Calculated properties

Within r2SCAN, W on Ga's site with added H near the interface of amorphous Al2O3 on β-Ga2O3(-201) (2.3 Å into the β-Ga2O3 from interface 1) (remark: one site in one model; the passivant doesn't stay bonded at the defect; its depth differs with its charge; this method missed its lab check) is found to have a O-H bond length (charge state +3) of 0.973 Å, a harmonic O-H stretch wavenumber (charge state +3) of 3618 cm-1, an anharmonic O-H stretch wavenumber (charge state +3) of 3423 cm-1, a harmonic O-D stretch wavenumber (charge state +3) of 2634 cm-1 and an anharmonic O-D stretch wavenumber (charge state +3) of 2530 cm-1.